Calculated properties

monoclinic arsenic triselenide, gold replacing arsenic, occupying 4e with 3 Se neighbours at an average 2.43 Å by HSE => distance from the Au atom to its nearest neighbour, Se (charge +2) 2.45 Å, displacement of the Au atom from the lattice site (charge +2) 1.64 Å, distance from the Au atom to its nearest neighbour, Se (charge 0) 2.41 Å, displacement of the Au atom from the lattice site (charge 0) 1.02 Å, distance from the Au atom to its nearest neighbour, Se (charge -1) 2.43 Å, displacement of the Au atom from the lattice site (charge -1) 1.02 Å
wurtzite cadmium selenide (P63mc), gold replacing cadmium by r2SCAN+rVV10 => distance from the Au atom to its nearest neighbour, Se (charge 0) 2.57 Å, displacement of the Au atom from the lattice site (charge 0) 0.07 Å
MgZn7Se8 (F-43m), Au on Zn's site, an ordered alloy, on the 4b site with 4 Se neighbours at a mean 2.47 Å by r²SCAN => distance from the Au atom to its nearest neighbour, Se (charge 0) 2.58 Å, displacement of the Au atom from the lattice site (charge 0) 0.07 Å, distance from the Au atom to its nearest neighbour, Se (charge -1) 2.55 Å, displacement of the Au atom from the lattice site (charge -1) 0.10 Å